First-principles data

Task: estimate the HSEsol result for InAu2Bi in Pm (remark: doubtful: it relaxed to a cell whose proportions differ from the given one's by over 8%).
Answer: volume 22.1 Å³ per atom

Task: estimate the GGA-PBEsol result for MgMoIr₂ in P4/mmm, tetragonal (remark: without LO-TO splitting).
Answer: highest zone-center phonon 307 cm⁻¹

Task: estimate the HSE result for BaSrAg₂Ga₂ in P3̄m1, trigonal.
Answer: bulk modulus 34 GPa

Q: What does SCAN+rVV10 give for Fr₂CsBiH₂F₄ in I4/mmm, tetragonal?
A: The electron effective mass is 1.13 electron masses.

Task: estimate the SevenNet-l3i5 (machine-learned potential) result for B₂NP in R3m, rhombohedral ((101̄0) biaxial strain, ε = +1.5%).
Answer: energy relative to the unstrained cell 6.927 meV/atom and mean in-plane stress, positive in tension 8.936 GPa

Q: What does r²SCAN give for YCo₄Ga in F4̄3m, cubic (under uniaxial strain of -2% in the [001] direction) (remark: without LO-TO splitting)?
A: The highest zone-center phonon is 290 cm⁻¹.

Task: estimate the r²SCAN result for FeTeSe in Pmn2₁, orthorhombic (remark: doubtful: two programs disagree under PBEsol).
Answer: formation energy -0.17 eV per atom

Experiment gives MoSe2 (P63/mmc) a smallest direct gap of 1.42 eV (bulk).
Task: estimate the evGW0@r2SCAN result for 3R-MoSe2 in R3m.
Answer: calculated smallest direct gap 2.033 eV